Simulation summary

[HISS] an O vacancy with added S near the interface of amorphous SiO2 on amorphous InGaZnO4 (model 2), 0.5 Å into the amorphous InGaZnO4 from interface 1 (remark: one site in one model; includes a wider rearrangement of the stack; a lower structure may be missing; not checked against measurements): binding energy Eb referenced to an isolated S atom, positive for a bound state, with the defect charge unchanged at +2 = 2.16 eV, energy gain on capture of a free S atom (positive if bound), Fermi level at the centre of the a-InGaZnO₄ gap = 2.16 eV